First-principles data

AgIn₃As₂Te₂ (P-4m2) was studied in HSE06 (remark: k-mesh untested), where its aa component of the lattice thermal conductivity tensor at 300 K (phonon Boltzmann equation, DFT-HSE06) equals 3.53 W/m-K, its lattice thermal conductivity along the b axis at 300 K from the Boltzmann transport equation with HSE06 equals 3.53 W/m-K, its κL along c at 300 K (HSE06, phonon BTE) equals 1.83 W/m-K, its isotropic average of κl at 300 K in the absence of isotopic disorder (HSE06 Boltzmann transport calculation) equals 2.97 W/m-K and its BTE-calculated κ_latt in the direction of easiest heat flow at 300 K (DFT-HSE06) equals 3.53 W/m-K.
ZnAl4As4Se (R3m) was studied in HSE06, where its aa component of the lattice thermal conductivity tensor at 300 K (phonon Boltzmann equation, DFT-HSE06) equals 27.55 W/m-K, its lattice thermal conductivity along the b axis at 300 K from the Boltzmann transport equation with HSE06 equals 27.55 W/m-K, its κL along c at 300 K (HSE06, phonon BTE) equals 14.91 W/m-K, its phonon mean free path at 50% cumulative lattice thermal conductivity at 300 K (BTE, HSE06) equals 111.8 nm, its isotropic average of κl at 300 K in the absence of isotopic disorder (HSE06 Boltzmann transport calculation) equals 23.80 W/m-K and its relative contribution of four-phonon processes to the scattering of heat-carrying modes at 300 K, from the Boltzmann transport equation with HSE06 equals 11.1 %.
PbAl₄O₈ (C2/m) was studied in HSE06, where its aa component of the lattice thermal conductivity tensor at 300 K (phonon Boltzmann equation, DFT-HSE06) equals 10.26 W/m-K, its lattice thermal conductivity along the b axis at 300 K from the Boltzmann transport equation with HSE06 equals 21.96 W/m-K, its κL along c at 300 K (HSE06, phonon BTE) equals 11.67 W/m-K, its phonon mean free path at 50% cumulative lattice thermal conductivity at 300 K (BTE, HSE06) equals 52.3 nm, its isotropic average of κl at 300 K in the absence of isotopic disorder (HSE06 Boltzmann transport calculation) equals 14.49 W/m-K and its relative contribution of four-phonon processes to the scattering of heat-carrying modes at 300 K, from the Boltzmann transport equation with HSE06 equals 4.3 %.
CaBeO2 (P3121) was studied in HSE06, where its aa component of the lattice thermal conductivity tensor at 300 K (phonon Boltzmann equation, DFT-HSE06) equals 8.55 W/m-K, its lattice thermal conductivity along the b axis at 300 K from the Boltzmann transport equation with HSE06 equals 8.55 W/m-K, its κL along c at 300 K (HSE06, phonon BTE) equals 10.16 W/m-K, its phonon mean free path at 50% cumulative lattice thermal conductivity at 300 K (BTE, HSE06) equals 45.6 nm, its isotropic average of κl at 300 K in the absence of isotopic disorder (HSE06 Boltzmann transport calculation) equals 9.16 W/m-K and its relative contribution of four-phonon processes to the scattering of heat-carrying modes at 300 K, from the Boltzmann transport equation with HSE06 equals 4.0 %.
stannite-type CuZn₂GaSe₄ was studied in HSE06, where its aa component of the lattice thermal conductivity tensor at 300 K (phonon Boltzmann equation, DFT-HSE06) equals 8.15 W/m-K, its lattice thermal conductivity along the b axis at 300 K from the Boltzmann transport equation with HSE06 equals 8.15 W/m-K, its κL along c at 300 K (HSE06, phonon BTE) equals 9.22 W/m-K, its phonon mean free path at 50% cumulative lattice thermal conductivity at 300 K (BTE, HSE06) equals 134.3 nm, its isotropic average of κl at 300 K in the absence of isotopic disorder (HSE06 Boltzmann transport calculation) equals 8.64 W/m-K and its relative contribution of four-phonon processes to the scattering of heat-carrying modes at 300 K, from the Boltzmann transport equation with HSE06 equals 13.0 %.
Within HSE06, gamma-LiBO₂ is found to have an aa component of the lattice thermal conductivity tensor at 300 K (phonon Boltzmann equation, DFT-HSE06) of 35.86 W/m-K, a lattice thermal conductivity along the b axis at 300 K from the Boltzmann transport equation with HSE06 of 35.86 W/m-K, a κL along c at 300 K (HSE06, phonon BTE) of 38.27 W/m-K, a phonon mean free path at 50% cumulative lattice thermal conductivity at 300 K (BTE, HSE06) of 73.5 nm, an isotropic average of κl at 300 K in the absence of isotopic disorder (HSE06 Boltzmann transport calculation) of 37.98 W/m-K and a relative contribution of four-phonon processes to the scattering of heat-carrying modes at 300 K, from the Boltzmann transport equation with HSE06 of 4.1 %.
Ga₂GeSe (I-42d) was studied in HSE06, where its aa component of the lattice thermal conductivity tensor at 300 K (phonon Boltzmann equation, DFT-HSE06) equals 9.18 W/m-K, its lattice thermal conductivity along the b axis at 300 K from the Boltzmann transport equation with HSE06 equals 9.18 W/m-K, its κL along c at 300 K (HSE06, phonon BTE) equals 8.99 W/m-K, its phonon mean free path at 50% cumulative lattice thermal conductivity at 300 K (BTE, HSE06) equals 85.8 nm, its isotropic average of κl at 300 K in the absence of isotopic disorder (HSE06 Boltzmann transport calculation) equals 9.31 W/m-K and its relative contribution of four-phonon processes to the scattering of heat-carrying modes at 300 K, from the Boltzmann transport equation with HSE06 equals 9.7 %.
Ga2Si2O7 (P21/c) was studied in HSE06, where its aa component of the lattice thermal conductivity tensor at 300 K (phonon Boltzmann equation, DFT-HSE06) equals 10.31 W/m-K, its lattice thermal conductivity along the b axis at 300 K from the Boltzmann transport equation with HSE06 equals 10.67 W/m-K, its κL along c at 300 K (HSE06, phonon BTE) equals 8.85 W/m-K, its phonon mean free path at 50% cumulative lattice thermal conductivity at 300 K (BTE, HSE06) equals 80.3 nm, its isotropic average of κl at 300 K in the absence of isotopic disorder (HSE06 Boltzmann transport calculation) equals 10.13 W/m-K and its relative contribution of four-phonon processes to the scattering of heat-carrying modes at 300 K, from the Boltzmann transport equation with HSE06 equals 5.9 %.
Within HSE06, MgZr(BO₃)₂ (R-3) is found to have an aa component of the lattice thermal conductivity tensor at 300 K (phonon Boltzmann equation, DFT-HSE06) of 9.57 W/m-K, a lattice thermal conductivity along the b axis at 300 K from the Boltzmann transport equation with HSE06 of 9.57 W/m-K, a κL along c at 300 K (HSE06, phonon BTE) of 7.02 W/m-K, a phonon mean free path at 50% cumulative lattice thermal conductivity at 300 K (BTE, HSE06) of 28.8 nm, an isotropic average of κl at 300 K in the absence of isotopic disorder (HSE06 Boltzmann transport calculation) of 8.99 W/m-K and a relative contribution of four-phonon processes to the scattering of heat-carrying modes at 300 K, from the Boltzmann transport equation with HSE06 of 4.6 %.
Ca2BeSi2O7 (P-421m) was studied in HSE06, where its aa component of the lattice thermal conductivity tensor at 300 K (phonon Boltzmann equation, DFT-HSE06) equals 3.61 W/m-K, its lattice thermal conductivity along the b axis at 300 K from the Boltzmann transport equation with HSE06 equals 3.61 W/m-K, its κL along c at 300 K (HSE06, phonon BTE) equals 2.80 W/m-K, its phonon mean free path at 50% cumulative lattice thermal conductivity at 300 K (BTE, HSE06) equals 16.6 nm, its isotropic average of κl at 300 K in the absence of isotopic disorder (HSE06 Boltzmann transport calculation) equals 3.37 W/m-K and its relative contribution of four-phonon processes to the scattering of heat-carrying modes at 300 K, from the Boltzmann transport equation with HSE06 equals 18.8 %.
Within HSE06, GdTb(PO₄)₂ (I-4m2) (remark: without scattering by spins) is found to have an aa component of the lattice thermal conductivity tensor at 300 K (phonon Boltzmann equation, DFT-HSE06) of 11.31 W/m-K, a lattice thermal conductivity along the b axis at 300 K from the Boltzmann transport equation with HSE06 of 11.31 W/m-K, a κL along c at 300 K (HSE06, phonon BTE) of 15.57 W/m-K, an isotropic average of κl at 300 K in the absence of isotopic disorder (HSE06 Boltzmann transport calculation) of 12.80 W/m-K and a BTE-calculated κ_latt in the direction of easiest heat flow at 300 K (DFT-HSE06) of 15.57 W/m-K.
Within HSE06, Al6C3N2 (R-3m) is found to have an aa component of the lattice thermal conductivity tensor at 300 K (phonon Boltzmann equation, DFT-HSE06) of 46.46 W/m-K, a lattice thermal conductivity along the b axis at 300 K from the Boltzmann transport equation with HSE06 of 46.46 W/m-K, a κL along c at 300 K (HSE06, phonon BTE) of 29.48 W/m-K, a phonon mean free path at 50% cumulative lattice thermal conductivity at 300 K (BTE, HSE06) of 50.7 nm, an isotropic average of κl at 300 K in the absence of isotopic disorder (HSE06 Boltzmann transport calculation) of 40.85 W/m-K and a relative contribution of four-phonon processes to the scattering of heat-carrying modes at 300 K, from the Boltzmann transport equation with HSE06 of 3.2 %.